| Formula | Symmetry | Case | measured | Theory | Remark | Result |
|---|---|---|---|---|---|---|
| Cs₂Sc(HPO₃)₂Cl | P3̄m1, No. 164 | - | - | HSE06 | - | calculated direct gap Eg^dir 6.51 eV |
| NdTa₂O₆ | Pmma, No. 51 | - | - | r²SCAN | - | V/N 13.6 Å^3/atom |
| UCoC₂ | P4/nmm, No. 129 | - | - | r2SCAN, harmonic | - | r2SCAN frequency of the lowest optical mode at Γ (negative values denote imaginary frequencies) 107 cm-1; highest zone-centre mode frequency from r²SCAN, neglecting LO–TO splitting 980 cm-1; lowest cell-doubling phonon frequency (r2SCAN, negative if imaginary) 69 cm-1; r2SCAN imaginary soft-mode frequency (most negative value, 0 if none) 0 cm-1; maximum phonon frequency (r2SCAN) 980 cm-1; mode-averaged phonon frequency ω_avg from the r2SCAN meta-GGA 351 cm-1 |
| Ag₂Ni₃Mn₃FePd(AsO₄)₂(PO₄)₄ | C2, No. 5 | - | - | r²SCAN | - | calculated direct gap Eg^dir 0.66 eV |
| BeAl₂O₄ | R3̄, No. 148 | - | BeAl2O4 (Pnma): bulk modulus = 242 GPa | r2SCAN, Reuss's bound at 300 K | - | r2SCAN-calculated K_Reuss at 300 K 168.4 GPa |
| Pd₃SnO₈ | C2/m, No. 12 | - | - | HSE06 | - | calculated direct gap Eg^dir 2.86 eV |
| Cu₂BeGeSe₄ | I4̄, No. 82 | - | - | HSE06 | - | calculated energy gap 1.35 eV |
| Sc₄AlO₃ | P6₃/mmc, No. 194 | - | - | r²SCAN | - | V/N 13.3 Å^3/atom |
| Zn₂AlPN₄ | I4̄, No. 82 | - | - | r²SCAN | - | volumetric mass density 4.90 g/cm³; energy relative to the most stable decomposition products -34 meV atom⁻¹; cohesive energy 4.49 eV/atom |
| Tl₂MgNiAl₁₀F₃₆ | P3m1, No. 156 | - | - | r²SCAN | - | formation energy per atom -3.62 eV/atom |
| TiAuAl | P6₃/mmc, No. 194 | - | - | r²SCAN | - | magnetic moment 0.00 Bohr magnetons per atom |
| ternary skutterudite Ge₃Ir₂Se₃ | R3̄, No. 148 | wavelength: 470, thickness: 500, diameter: 20, bias: 1.2, gap: HSE06, bands: semilocal | - | AMSET (on r2SCAN's bands) | - | electron mobility in the photodiode 75.3 cm²/Vs; photodiode hole mobility μh 580.9 cm²/Vs |
| Cs₃AgAu₃ | Cmcm, No. 63 | - | - | r2SCAN+rVV10 | - | magnetic moment 0.00 Bohr magnetons per atom |
| RbLi₂I₂Br | Imm2, No. 44 | - | - | DD-r2SCANH with spin-orbit coupling | - | Eg^dir − Eg (DD-r2SCANH) 0.00 eV |
| Cd4Ge3SiAs8 | P-4 | - | - | r2SCAN+rVV10 | - | magnetic moment 0.00 Bohr magnetons per atom |
| BaNbO₂N | Pmc2₁, No. 26 | - | - | r²SCAN | - | bulk modulus 102 GPa |
| HfAl₄C₄ | R3̄m, No. 166 | - | - | r²SCAN | - | volumetric mass density 5.27 g/cm³; cohesive energy 6.08 eV/atom |
| NaAl4W3Re4O27 | P21 | (001) surface | - | r²SCAN | - | vacuum work function 5.71 eV |
| Sn₂GeTe₃ | P3m1, No. 156 | - | - | r²SCAN | - | calculated energy gap 0.47 eV |
| Ni₃ZnN | Cmcm, No. 63 | - | - | r²SCAN | - | shear modulus 69 GPa; Young's modulus of elasticity 185 GPa |
| ScMnPd₂ | P4/mmm, No. 123 | (1 1 1) facet | - | r²SCAN | - | surface energy per unit area 1.34 J m⁻² |
| KSnSb | P6₃mc, No. 186 | - | - | r2SCAN+rVV10 | - | formation energy per atom -0.43 eV/atom |
| ordered Ga₀.₅Al₁.₅S₃ | Pc, No. 7 | - | - | r²SCAN | - | magnetic moment 0.00 Bohr magnetons per atom |
| FeAl₃ | P4₂/mnm, No. 136 | (1 0 1) facet, treated as non-magnetic | - | r²SCAN | may be polar | surface energy per unit area 2.04 J m⁻² |